Computed values

We ran vdW-DF-cx on orthorhombic Cd₂ZnS₂Te (Imm2) and found that its calculated band gap is 0.63 eV.

When the point defect Sr_Ba in tetragonal Ba₂Au₄AlGe₃ (P4̄m2) (dopant: Sr, 25%) is calculated with DFT (r2SCAN), the density of electronic states g(E) within roughly 0.4 eV on either side of the Fermi level is 0.409 states/eV per atom.

Experimentally, undoped LuVO4 (I41/amd) has a band gap of 3.8 eV (single crystal). We ran revPBE0 on the point defect Y_Lu in scheelite-type lutetium orthovanadate (substitution level 1/4) and found that its calculated widest band gap in the vicinity of the Fermi level is 5.165 eV and its calculated highest occupied to lowest unoccupied eigenvalue gap is 5.165 eV.

When the point defect Ge_Sb in tetragonal YGa₂Sb (P4/mmm) (substitution level 1/8) is calculated with DFT (r2SCAN), the density of electronic states g(E) within roughly 0.4 eV on either side of the Fermi level is 0.363 states/eV per atom.